Ca2O7Ta2 (Fd-3m) was studied in PBE (remark: without LO-TO splitting), where its ω_max(Γ) equals 876 cm-1.